Simulation summary

r2SCAN+rVV10 predicts that RbCaBrCl2 (space group P4mm) has a theoretical smallest direct gap of 5.55 eV. r2SCAN shifted to the HSE06 gap gives AgBa3Si2O8 (space group C2/m) a n∞ of 2.10, an ion-clamped dielectric constant of 4.43, a refractive index n (λ = 589 nm) of 2.28, a long-wavelength birefringence of 0.439, a refractive-index anisotropy at 589 nm of 0.984 and a direct absorption edge (α = 1 μm⁻¹) of 1.65 eV.